At the DFT-PBEsol level, Mg₂SnSiN₄(100) surface (space group I4̄, #82) (4.7 Å film) shows an E_vac − E_CBM of 3.6 eV.
At the DFT-PBE level, Sr₂ZrSnO₆(100) surface (space group P4/mbm, #127) (11.6 Å film) shows an E_vac − E_CBM of 3.7 eV.
At the rev-vdW-DF2 level, a two-dimensional structure of r-boron nitride (3 layers) (remark: doubtful) shows an E_vac − E_CBM of 1.6 eV. In experiments on BN (cubic, F-43m), the electron affinity is -0.3 eV.
According to DFT (r2SCAN), a two-dimensional structure of Hf₃ZrSe₆S₂ has an E_vac − E_CBM of 5.1 eV.
At the DFT-PBEsol level, the (110) surface of zinc-blende InSb (space group F-43m) (13.8 Å film) shows an E_vac − E_CBM of 4.0 eV. In the lab, it shows an electron affinity of 4.59 eV (single crystal, (110) face, photoelectric threshold minus gap).
At the PBE+D3(BJ) level, a two-dimensional structure of beta-zirconium nitride chloride (1 layer) shows an E_vac − E_CBM of 4.7 eV.
According to HSE06@PBE, the (001) surface of ZrOS (space group P213) (8.6 Å film) has an E_vac − E_CBM of 2.4 eV.
According to PBEsol+D3(BJ), perovskite strontium stannate(001) surface (space group Pnma, #62) (5.8 Å film) has an E_vac − E_CBM of 3.3 eV.
According to DFT (LDA), ordered In₀.₂Al₀.₈Sb(112̄0) surface (space group R3m, #160) (4.4 Å film) has an E_vac − E_CBM of 3.9 eV.
According to RPBE, InCu₃O₂(0001) surface (space group R3̄m, #166) (6.5 Å film) has an E_vac − E_CBM of 3.6 eV.
At the PW91 level, LaTi₂TaO₈(100) surface (space group I4̄m2, #119) (10.6 Å film) shows an E_vac − E_CBM of 4.1 eV.
At the DFT (LDA) level, the (11-20) surface of In2AlNP2 (space group P3m1) (3.8 Å film) shows an E_vac − E_CBM of 4.0 eV.
According to WC, a neutral selenium antisite on the sulfur site (6-fold site) in a sheet of ordered Sc₂S₁.₅Se₁.₅ (20-atom cell) has an E_vac − E_CBM of 5.0 eV.
According to PBEsol+D3(BJ), a two-dimensional structure of AlSe (aluminum monoselenide) (space group C2/m, #12) (2 layers) has an E_vac − E_CBM of 3.4 eV.
According to PBE+D3(BJ), a two-dimensional structure of 3R-tungsten disulphide (space group R3m, #160) (4 layers) (remark: doubtful) has an E_vac − E_CBM of 3.9 eV.
According to vdW-DF-cx, the (110) surface of Y2Sc3N5 (space group I4/mmm) (4.7 Å film) has an E_vac − E_CBM of 2.4 eV.
According to rVV10, a two-dimensional structure of Sn₃S₄Se₂ (space group C2/m, #12) (1 layer) has an E_vac − E_CBM of 5.3 eV.
At the HSE06@PBE level, ordered Sn₀.₅Si₀.₅O₂(100) surface (space group P4̄2₁m, #113) (4.5 Å film) shows an E_vac − E_CBM of 5.0 eV.
According to DFT (LDA), wurtzite zinc(II) sulfide(101̄0) surface (6.6 Å film) has an E_vac − E_CBM of 3.6 eV. Experimentally, ZnS (phase not stated) has an electron affinity of 3.82 eV (300 K).
At the DFT-PBE level, the (010) surface plane of Ta₂O₅ (tantalum(V) oxide) (space group Cmmm, #65) (13.1 Å film) shows an E_vac − E_CBM of 4.6 eV. In experiments on Ta2O5 (phase not stated), the electron affinity is 3.3 eV.
At the PBE+D3 level, antifluorite potassium selenide(111) surface (8.6 Å film) shows an E_vac − E_CBM of 1.3 eV.
According to PBE0@PBE, monoclinic gallium sesquisulfide(010) surface (space group Cc, #9) (6.3 Å film) has an E_vac − E_CBM of 3.7 eV.
According to DFT (LDA), a two-dimensional structure of HfSn₃S₄Se₄ has an E_vac − E_CBM of 6.2 eV.
At the DFT (LDA) level, a sheet of Ge2SSe (space group Pmc21) (2 layers) (remark: doubtful) shows an E_vac − E_CBM of 3.7 eV.